gaseous SiH(OEt), name: ethoxohydridosilicon
functional: binary-encounter-Bethe (BEB) theory on Hartree-Fock orbitals with an ωB97M-V threshold
remark: not checked against measurements
⟨σ_ion v⟩ for Maxwellian electrons at kT_e = 2 eV: 4.1e-16 m³/s
⟨σ_ion v⟩ for Maxwellian electrons at kT_e = 3 eV: 2.7e-15 m³/s
⟨σ_ion v⟩ for Maxwellian electrons at kT_e = 5 eV: 1.5e-14 m³/s
⟨σ_ion v⟩ for Maxwellian electrons at kT_e = 10 eV: 7.5e-14 m³/s

gaseous AlH2Me, name: dihydrido(methyl)aluminium
functional: binary-encounter-Bethe (BEB) theory on Hartree-Fock orbitals with an ωB97M-V threshold
remark: not checked against measurements
⟨σ_ion v⟩ for Maxwellian electrons at kT_e = 2 eV: 1.8e-16 m³/s
⟨σ_ion v⟩ for Maxwellian electrons at kT_e = 3 eV: 1.6e-15 m³/s
⟨σ_ion v⟩ for Maxwellian electrons at kT_e = 5 eV: 1.1e-14 m³/s
⟨σ_ion v⟩ for Maxwellian electrons at kT_e = 10 eV: 5.5e-14 m³/s